We ran HSE06 on orthorhombic sodium tantalate in Pnma and found that its calculated band gap is 4.21 eV. When it is measured, the band gap is 3.96 eV (perovskite).
When Ni4Al3Ge in Im-3m (spin-orbit: if heavy) is calculated with phonons alone in r2SCAN, at 300 K, the phonon-limited resistivity at 300 K is 8.29 μΩ cm and the mean free path of electrons at 300 K in r2SCAN, with any correction for spin-orbit coupling is 14.1 nm.
We ran r2SCAN+rVV10 on SnSb2 in P6/mmm and found that its net magnetic moment is 0.00 μB per atom.
We ran r2SCAN on MgInSe2 in P4/mmm and found that its logarithmic mean energy of the phonons that couple in r2SCAN is 11.7 meV, its London penetration depth without defects in r2SCAN is 53 nm, its coherence length without defects in r2SCAN is 255 nm, its spread of the superconducting gap over the Fermi surface in r2SCAN is 62 % and its product of λ and the phonons' mean square energy in r2SCAN is 120 meV².